Calculated properties

TaAs (I4₁md), fixed TaP cell by PET-MAD-S 1.6+D3(BJ) (machine-learned potential) => GH 141.5 GPa, Young's modulus (Voigt–Reuss–Hill average) 364.5 GPa, C11 468.0 GPa, C12 228.7 GPa, C13 202.3 GPa, C33 395.0 GPa
AgNO2 (Imm2), -1.2% uniaxial strain along [100] by LDA (remark: doubtful) => average electron effective mass 1.34 mₑ
Fe₃Co₂Mn (P4/mmm) by PBEsol => volume 11 A^3/atom
ordered Hf₀.₅Zr₀.₅S₂, 2D sheet, +1.5% equibiaxial in-plane strain by MS2 => ionization energy 6.8 eV